{"compound": "a-InGaZnO (In:Ga:Zn = 2:3:1)", "system": "Zn atom (bonded to 4 O; 3.43 Å from the defect) at interstitial H (charge -1; as a hydroxyl; nearest metals Ga at 2.3 Å, In at 2.7 Å, In at 2.8 Å, In at 3.1 Å and Ga at 3.2 Å)", "method": "LAK on r2SCAN geometries", "remark": "such values missed their lab check; a learned potential made the glass; it may ionize in a larger cell; metals trap two of the electrons, and in HSE06 such forms are almost never as stable as charge +1; the sign means little, as η is near 1", "⁶⁷Zn C_Q [MHz]": 27.0}
{"compound": "amorphous In-Zn oxide (In:Zn = 1:5)", "system": "Zn atom (bonded to 4 O; 3.69 Å from the defect) (the higher in coupling of 2 such) at an O vacancy holding one H (charge -1; as H on metal; the missing O was bonded to 2 In and 2 Zn; nearest metals Zn at 1.8 Å, Zn at 2.0 Å, In at 2.3 Å, In at 2.7 Å and Zn at 3.4 Å)", "method": "HSE06 on r2SCAN geometries", "remark": "such values missed their lab check; a learned potential made the glass; it may ionize in a larger cell; metals trap two of the electrons, and in HSE06 such forms are almost never as stable as charge +1", "⁶⁷Zn C_Q [MHz]": 24.7}
{"compound": "a-GaZnO (Ga:Zn = 1:5)", "system": "Zn atom (bonded to 4 O; 3.84 Å from the defect) at interstitial H (charge -1; as a hydroxyl; nearest metals Zn at 2.4 Å, Zn at 2.5 Å, Zn at 2.5 Å, Zn at 2.8 Å and Zn at 3.1 Å)", "method": "HSE06 on r2SCAN geometries", "remark": "such values missed their lab check; a learned potential made the glass; it may ionize in a larger cell; metals trap two of the electrons, and in HSE06 such forms are almost never as stable as charge +1", "⁶⁷Zn C_Q [MHz]": 31.6}
{"compound": "a-InZnO (In:Zn = 1:2)", "system": "Zn atom (neighbours O at 1.94, 1.97 and 1.98 Å; H at 1.66 Å; nearest metal Zn at 2.86 Å; 1.66 Å from the defect) at an O vacancy holding one H (charge -1; as H on metal; the missing O was bonded to 2 In and 2 Zn; nearest metals Zn at 1.9 Å, In at 2.1 Å, Zn at 2.4 Å, In at 2.5 Å and Zn at 2.9 Å)", "method": "HSE06 on r2SCAN geometries", "remark": "such values missed their lab check; a learned potential made the glass; it may ionize in a larger cell; metals trap two of the electrons, and in HSE06 such forms are almost never as stable as charge +1; includes a lasting rearrangement of the glass", "⁶⁷Zn C_Q [MHz]": -12.5, "EFG asymmetry parameter η": 0.70}
{"compound": "a-InGaZnO (In:Ga:Zn = 1:3:6)", "system": "Zn atom (bonded to 5 O; to 4 O without the defect; 2.40 Å from the defect) at interstitial H (charge -1; as a hydroxyl; nearest metals Zn at 2.4 Å, In at 2.6 Å, Ga at 2.6 Å, Ga at 2.6 Å and Zn at 2.7 Å)", "method": "r²SCAN", "remark": "such values missed their lab check; a learned potential made the glass; metals trap two of the electrons, and in HSE06 such forms are almost never as stable as charge +1", "⁶⁷Zn C_Q [MHz]": -36.8, "EFG asymmetry parameter η": 0.28}
{"compound": "a-GaZnO (Ga:Zn = 1:2)", "system": "Zn atom (bonded to 4 O at 1.90 to 2.09 Å), defect-free, quenched sample 5", "method": "r2SCAN with semicore states", "remark": "such values missed their lab check; a learned potential made the glass", "⁶⁷Zn C_Q [MHz]": 26.7}
{"compound": "amorphous In-Ga-Zn oxide (In:Ga:Zn = 2:1:2)", "system": "Zn atom (bonded to 4 O at 1.90 to 2.05 Å), defect-free, quenched sample 7", "method": "LAK on r2SCAN geometries", "remark": "such values missed their lab check; a learned potential made the glass; the sign means little, as η is near 1", "⁶⁷Zn C_Q [MHz]": -19.5}
{"compound": "a-InZnO (In:Zn = 1:1)", "system": "Zn atom (bonded to 4 O; 3.31 Å from the defect) at an O vacancy (charge 0; the missing O was bonded to 3 In and 1 Zn; nearest metals Zn at 1.6 Å, In at 2.0 Å, In at 2.0 Å, In at 2.9 Å and In at 3.1 Å)", "method": "HSE06 on r2SCAN geometries", "remark": "such values missed their lab check; a learned potential made the glass; the sign means little, as η is near 1", "⁶⁷Zn C_Q [MHz]": -17.0}
{"compound": "amorphous In-Zn oxide (In:Zn = 1:3)", "system": "Zn atom (bonded to 4 O; 3.55 Å from the defect) (the lower in coupling of 2 such) at interstitial H (charge -1; as H on metal; nearest metals Zn at 1.6 Å, In at 1.9 Å, Zn at 2.7 Å, Zn at 3.0 Å and Zn at 3.1 Å)", "method": "HSE06 on r2SCAN geometries", "remark": "such values missed their lab check; a learned potential made the glass; usually not the lowest form at this charge", "⁶⁷Zn C_Q [MHz]": -16.9}
{"compound": "a-InGaZnO (In:Ga:Zn = 5:1:6)", "system": "Zn atom (bonded to 4 O; 2.81 Å from the defect) at an O vacancy (charge +2; the missing O was bonded to 2 In and 2 Zn; nearest metals Zn at 2.1 Å, In at 2.2 Å, In at 2.6 Å, Zn at 2.8 Å and Zn at 3.1 Å)", "method": "r²SCAN", "remark": "such values missed their lab check; a learned potential made the glass", "⁶⁷Zn C_Q [MHz]": 44.2, "EFG asymmetry parameter η": 0.48}
{"compound": "amorphous Ga-Zn oxide (Ga:Zn = 5:1)", "system": "Zn atom (bonded to 4 O; 3.04 Å from the defect) at interstitial H (charge +1; as a hydroxyl; nearest metals Ga at 2.4 Å, Ga at 2.5 Å, Ga at 2.5 Å, Zn at 3.0 Å and Ga at 3.1 Å)", "method": "r²SCAN", "remark": "such values missed their lab check; a learned potential made the glass", "⁶⁷Zn C_Q [MHz]": 16.1, "EFG asymmetry parameter η": 0.37}
{"compound": "amorphous Ga-Zn oxide (Ga:Zn = 2:1)", "system": "Zn atom (bonded to 5 O at 1.95 to 2.14 Å), defect-free, quenched sample 6", "method": "LAK on r2SCAN geometries", "remark": "such values missed their lab check; a learned potential made the glass", "⁶⁷Zn C_Q [MHz]": 22.6}
{"compound": "a-InGaZnO (In:Ga:Zn = 2:1:3)", "system": "Zn atom (bonded to 4 O; 3.13 Å from the defect) at an O vacancy holding two H (charge 0; as two H on metals; the missing O was bonded to 3 In and 1 Zn; nearest metals In at 2.0 Å, In at 2.1 Å, Zn at 2.5 Å, In at 2.6 Å and Zn at 3.2 Å)", "method": "LAK on r2SCAN geometries", "remark": "such values missed their lab check; a learned potential made the glass", "⁶⁷Zn C_Q [MHz]": -13.9}
{"compound": "a-InGaZnO (In:Ga:Zn = 1:1:2)", "system": "Zn atom (with a share of the trapped electrons; neighbours O at 1.91, 1.95 and 2.02 Å; nearest metal In at 2.60 Å; 2.06 Å from the defect) at an O vacancy with one H 3.1 Å away (charge -1; as H on metal; the missing O was bonded to 2 Ga and 1 Zn; the metals nearest to the vacant site are In at 1.8 Å, Zn at 2.1 Å, Ga at 2.7 Å, In at 3.0 Å and Ga at 3.1 Å)", "method": "r²SCAN", "remark": "such values missed their lab check; a learned potential made the glass; it may ionize in a larger cell; metals trap two of the electrons, and in HSE06 such forms are almost never as stable as charge +1", "⁶⁷Zn C_Q [MHz]": 23.6, "EFG asymmetry parameter η": 0.34}
{"compound": "a-GaZnO (Ga:Zn = 1:1)", "system": "Zn atom (bonded to 3 O at 1.86 to 2.09 Å), defect-free, quenched sample 6", "method": "r2SCAN with semicore states", "remark": "such values missed their lab check; a learned potential made the glass", "⁶⁷Zn C_Q [MHz]": 48.8}
{"compound": "amorphous In-Ga-Zn oxide (In:Ga:Zn = 1:3:2)", "system": "Zn atom (bonded to 4 O; 2.97 Å from the defect) at an O vacancy (charge +2; the missing O was bonded to 1 In, 2 Ga and 1 Zn; nearest metals In at 2.0 Å, Ga at 2.3 Å, Zn at 2.4 Å, Ga at 2.4 Å and In at 2.7 Å)", "method": "LAK on r2SCAN geometries", "remark": "such values missed their lab check; a learned potential made the glass; includes a lasting rearrangement of the glass; the sign means little, as η is near 1", "⁶⁷Zn C_Q [MHz]": 16.0}